Y2Re3Ir [R-3m], (10-17) surface; r2SCAN; surface energy σ: 2.31 J/m²
LaF3 [Pnma], (201) surface plane; r2SCAN; surface energy σ: 0.72 J/m²
Al2HgSiAs4 [I-4], (100) surface plane; r2SCAN+rVV10; surface energy σ: 0.78 J/m²
Rb5SiO5H [C2/m], (11-2) surface plane; r2SCAN; surface energy σ: 0.31 J/m²
Pt3Ti2Ta2O12 [Pn-3], (210) surface; r2SCAN (remark: may be polar); surface energy σ: 1.02 J/m²
NbAlBa2O6 [R-3m], (11-20) surface plane; r2SCAN; surface energy σ: 1.04 J/m²
BiPd [P6_3/mmc], (11-20) surface plane; r2SCAN+rVV10; surface energy σ: 0.98 J/m²
HfSrF6 [Fm-3m], (100) surface plane; r2SCAN; surface energy σ: 0.31 J/m²